First-principles data

cubic double perovskite Rb2NaBiF6 / r2SCAN, averaged at 300 K / ⟨mh*⟩: 6.45 m0
cubic antiperovskite K3OBr / r2SCAN+rVV10, averaged at 300 K / ⟨mh*⟩: 1.83 m0
Ba2Mn2SbAsF2 in Pmma, orthorhombic / r2SCAN, averaged at 300 K / ⟨mh*⟩: 0.68 m0
Cu2Ga3Se4Br3 in Pm, monoclinic / r2SCAN+D4, averaged at 300 K / ⟨mh*⟩: 0.77 m0
RbSnIBr2 in P4/mbm / r2SCAN+rVV10, averaged at 300 K / ⟨mh*⟩: 0.10 m0
BaBe2N2 in I4/mcm, tetragonal / r2SCAN, averaged at 300 K / ⟨mh*⟩: 2.21 m0
BaSrIn4P4 in P-3m1, trigonal / r2SCAN, averaged at 300 K / ⟨mh*⟩: 0.17 m0
Zn2AsPSe6 in P31m / r2SCAN, averaged at 300 K / ⟨mh*⟩: 0.58 m0